Calculated properties

With DFT-r2SCAN, we obtain for Bi₂TcO₅ (C2/m, #12) a net magnetization of 0.00 Bohr magnetons per atom.
Calculations on LiYSe₂ (I4₁/amd, #141) with r2SCAN+D4 yield a net magnetization of 0.00 Bohr magnetons per atom.
Calculations on MgRh2H5 (I4mm) with DFT-r2SCAN yield a net magnetization of 0.00 Bohr magnetons per atom.
With DFT-r2SCAN, we obtain for K2Te2O7 (Imma) a net magnetization of 0.00 Bohr magnetons per atom.